According to DFT-PBEsol, Rb2Na2TiSe4 (space group C222) has an energy of formation of -1.15 eV/atom. According to DFT (LDA), B4 Ga1 Ti3 (space group Pmmm) (remark: doubtful: it includes the strain energy of another functional's geometry) has an energy of formation of -0.91 eV/atom. According to DFT-HSE06, Ni1 Ta2 Ti3 (space group R-3m) (remark: doubtful: it includes the strain energy of another functional's geometry) has an energy of formation of -0.10 eV/atom. At the optB88-vdW level, Ni2AgIn3 (space group Cmmm) shows an energy of formation of -0.09 eV/atom. At the DFT-PBEsol level, Al1 Na1 S2 (space group I-4m2) shows an energy of formation of -1.15 eV/atom. According to BEEF-vdW, O1 Sn1 (space group Pca21) has an energy of formation of -1.36 eV/atom. Measurements on O1 Sn1 (P4/nmm) find a formation enthalpy of -286.2 kJ/mol, or -1.483 eV/atom (298 K). At the DFT-HSE06 level, Cs1 I2 K2 O1 Rb1 (space group I4mm) shows an energy of formation of -1.44 eV/atom. At the optB86b-vdW level, Ga1 Ir1 Rh1 Zn1 (space group F-43m) shows an energy of formation of -0.48 eV/atom. At the DFT-PBEsol level, Ti6AgGe (space group P-6m2) shows an energy of formation of -0.22 eV/atom. At the PET-MAD-S 1.6 (machine-learned potential) level, Cd4 S4 Te1 Zn1 (space group Imm2) shows an energy of formation of -0.78 eV/atom. At the PET-OMat-S (machine-learned potential) level, HfTiAsP (space group P63mc) shows an energy of formation of -1.15 eV/atom. According to DFT-PBEsol, Cd2 Cs1 Mg2 P3 (space group P4mm) has an energy of formation of -0.42 eV/atom. At the DFT-PBEsol level, KIrTe2 (space group P63/mmc) (remark: doubtful: two programs disagree under PBEsol) shows an energy of formation of -0.49 eV/atom. At the RPA@r2SCAN level, Ag1 Au1 Cu1 Zn1 (space group F-43m) shows an energy of formation of -0.12 eV/atom. According to DFT-HSE06, Au2 Ba1 Ca1 Zn1 (space group I-4m2) (remark: doubtful: it includes the strain energy of another functional's geometry) has an energy of formation of -0.55 eV/atom. At the DFT (LDA) level, Al3 Co1 Ru2 (space group P-3m1) shows an energy of formation of -0.65 eV/atom.